Computed values

Calculations on tetragonal SrO2 (001) covered by cubic AlP (100) with r2SCAN+rVV10 yield an interfacial work of separation of 1.32 J m⁻², a shortest interfacial contact distance of 1.76 Å and an interface dipole potential step ΔV of 1.16 eV.
Calculations on tetragonal BPO4 (100) covered by cubic TaC (100) with r2SCAN+rVV10 yield a shortest interfacial contact distance of 2.42 Å and an interface dipole potential step ΔV of 0.32 eV.
Calculations on orthorhombic K2SO4 (001) covered by tetragonal TiAlN2 (001) [rock salt (100)] with r2SCAN+rVV10 yield a shortest interfacial contact distance of 2.44 Å and an interface dipole potential step ΔV of 1.55 eV.
Calculations on I-42d CuGaS2(101) on P-3m1 MgCl2(0001) with r2SCAN+rVV10 yield an interfacial work of separation of 0.17 J m⁻², a shortest interfacial contact distance of 3.41 Å and an interface dipole potential step ΔV of 0.11 eV.
With r2SCAN with HSE06 band edges, we obtain for GaN (000-1) contacted by Pd5In3 (remark: this method failed its lab check) an electron barrier height of 2.26 eV and a hole barrier height of 0.89 eV.
With r2SCAN+rVV10, we obtain for bilayer PdPS a normal stiffness of 81.6 GPa/nm, an interlayer shear force constant per unit area of 14.9 GPa/nm and a spacing between the closest atomic planes of the two layers of 2.601 Å.
Calculations on monoclinic HfS3 (001) covered by TiSi2 (111) [Fddd] with r2SCAN+rVV10 (remark: this method failed a lab check: work of separation) yield an interfacial work of separation of 0.33 J m⁻².
With r2SCAN+rVV10, we obtain for rhombohedral SrZrN2 (10-14) covered by rhombohedral Ni3Se2 (01-12) a shortest interfacial contact distance of 2.89 Å and an interface dipole potential step ΔV of 1.72 eV.
Calculations on tetragonal HgCdTe2 (100) [zincblende (110)] covered by tetragonal PdHg (101) with r2SCAN+rVV10 (remark: this method failed a lab check: work of separation) yield an interfacial work of separation of 0.93 J m⁻².
Calculations on Imma MgB7(001) on C2/m BaBiO3(001) with r2SCAN+rVV10 yield an interfacial work of separation of 4.01 J m⁻², a shortest interfacial contact distance of 1.41 Å and an interface dipole potential step ΔV of 1.99 eV.
Calculations on P21/c ZrO2(11-1) on Fm-3m K2PdCl6(100) with r2SCAN+rVV10 yield an interfacial work of separation of 0.50 J m⁻², a shortest interfacial contact distance of 2.51 Å and an interface dipole potential step ΔV of 1.86 eV.
Calculations on cubic SrMg (100) covered by cubic ScPt3 (100) with r2SCAN+rVV10 yield an interfacial work of separation of 3.60 J m⁻², a shortest interfacial contact distance of 2.54 Å and a Φ(ScPt3) − Φ(SrMg) of 1.86 eV.